Simulation summary

| compound | space group | system | theory | remark | result |
|---|---|---|---|---|---|
| non-crystalline In-Ga oxide of metal composition In:Ga = 1:1 | - | In atom (with a share of the trapped electrons; neighbours O at 2.09, 2.10, 2.19 and 2.21 Å; nearest metal Ga at 2.97 Å; 1.91 Å from the defect) at an O vacancy (charge 0; the missing O was bonded to 2 In and 1 Ga; nearest metals Ga at 1.7 Å, In at 1.9 Å, In at 2.0 Å, Ga at 3.7 Å and In at 3.7 Å) | LAK ΔSCF on r2SCAN geometries | not checked against measurements; a learned potential made the glass; the structure isn't a minimum in HSE06 | indium 3d core-level binding energy minus its mean value in the film without defects -0.03 eV |
| amorphous 2:1:1 indium-gallium-zinc oxide | - | O atom (bonded to 2 In and 2 Zn; 2.58 Å from the defect) at an O vacancy (charge +2; the missing O was bonded to 3 In and 1 Zn; nearest metals Zn at 2.1 Å, In at 2.2 Å, In at 2.8 Å, In at 2.9 Å and Ga at 3.1 Å) | HSE06 on r2SCAN geometries | such values missed their lab check; a learned potential made the glass; includes a lasting rearrangement of the glass | ¹⁷O NMR quadrupolar coupling parameter C_Q -2.08 MHz |
| amorphous AlOF | - | reaction Al(PMe3)* + 3 F* → Al vacancy + AlF3(PMe3)(g) at a top Al atom (originally bonded to 4 F and 2 O), in a rebuilt form of the surface, 1.39 nm² cell | rev-vdW-DF2//r2SCAN+rVV10 | not checked against measurements; a state may be metastable; one site of one small amorphous model | etch product desorption energy 4.00 eV |
| α-quartz SiO2(0001) with 9.7 OH per nm², all in geminal Si(OH)2 pairs | - | etch step (*O)2SiF(OH) + H2O(g) → (*O)SiF(OH)2 + *OH (H2O breaking the Si-O back bond), 1.44 nm² supercell | ωB97M-V//r2SCAN+rVV10 | r2SCAN+rVV10 missed its lab check on barriers; a higher saddle may lie on the way | reaction barrier with respect to the adsorbed reactant 1.62 eV; ETS − E_separated reactants 1.10 eV; activation energy of the reverse reaction 1.17 eV |
| OH/H-terminated Si(100)-(2×1) (one of each per dimer, all OH on the same side of the dimer row) | - | C atom (in C2H4O; bonded to 3 H and C) of reacted MeCHO (inserted into a surface Si-Si bond), θ = 0.85 nm⁻² | PBEsol ΔSCF on r2SCAN+rVV10 geometries | not checked against measurements; other products may be lower | core-level C 1s binding-energy shift (relative to C bonded to 3 H and C in gaseous MeCHO) -2.14 eV |
| reactant complex of the gas-phase reaction Mo(MeCp)(CO)(NO) + B(OH)(OSiH3)2 → MoH(OB(OSiH3)2)(MeCp)(CO)(NO) | - | singlet; second reactant: a molecular model of boron's hydroxyl; surface modeled: silica | r2SCAN-D4//ωB97X-D3(BJ) | not checked against measurements | ΔH(298 K) relative to separated reactants -159.7 kJ mol⁻¹ |
| the Al adatom on fcc Al(311) | - | in a larger cell of 132 sites, ideal cut | PBEsol | not checked against measurements | formation energy with respect to the bulk 0.29 eV |
| α-Al2O3 | R-3c | Fe on Al's site, with the pure elements as reservoirs | r2SCAN with HSE06 band edges | not checked against measurements | defect formation energy E^f for a mid-gap Fermi level 4.61 eV; equilibrium charge state for a mid-gap Fermi level 0.00 e |
| hydroxylated monoclinic ZrO2(-111), with 4.5 bridging OH per nm² | - | inhibitor layer of butylphosphonic acid (bound by BuPO3H2 + OH* → PC4H10O3* + H2O), 1.33 nm² cell | ωB97M-V//r2SCAN+rVV10 | r2SCAN+rVV10 missed its lab check on layers' densities and losses | mean reaction energy of the molecules added between 0 and 0.8 per nm² -1.98 eV; mean reaction energy of the molecules added between 0.8 and 1.5 per nm² -2.41 eV; mean reaction energy of the molecules added between 1.5 and 2.3 per nm² -2.62 eV; mean reaction energy of the molecules added between 2.3 and 3 per nm² -1.33 eV; mean reaction energy of the molecules added between 3 and 3.8 per nm² -1.35 eV; mean reaction energy of the molecules added between 3.8 and 4.5 per nm² -1.73 eV |
| gaseous CoCp(N2)⁺ | - | quartet, cation of: (cyclopentadienyl)(dinitrogen)cobalt | B2GP-PLYP-D3(BJ)//ωB97X-D3(BJ) | the doublet is spin-contaminated, so the true gap may differ much | electronic energy of the doublet relative to the quartet 0.38 eV |
| SiBr2Cl2(ads) → SiBrCl2(ads) + Br(ads) on Si-terminated NbSi2(10-12) | - | - | rev-vdW-DF2 | - | stretched Si-Br bond length in the TS geometry (bond breaking) 2.36 Å; magnitude of the imaginary frequency at the transition state in the rigid-slab approximation 80 cm-1; Q_ads^TS (Bader, net) -0.23 e; ZPVE correction to the forward barrier height -0.02 eV |
| CH2C(O)CHC(CH)O* on Ru(0001) | - | - | rev-vdW-DF2 | - | Bader charge on the adsorbate (net) -1.34 e; work-function difference between the surface with and without the adsorbate, one adsorbate per 1.02 nm² -0.38 eV; highest-frequency harmonic mode of the adsorbate 3102 cm-1 |